Within rev-vdW-DF2//r2SCAN+rVV10, the etch step (*O)SiF3 + Cl(g) → *O• + SiClF3(g) (Cl• breaking the last Si-O back bond, from the Si side; once the site has reacted with 2 HF) on a-SiO<sub>2</sub> with 4.1 F/nm² (Si site, starting bonds (Å): F 1.56, F 1.57, F 1.57, O 1.60, cell 1.45 nm²) (remark: not checked against measurements; one patch of a glass that a learned potential made; one site of one small amorphous model; the surface is metastable, as it has a lower form) is found to have a reaction energy of the product desorption step of 0.44 eV.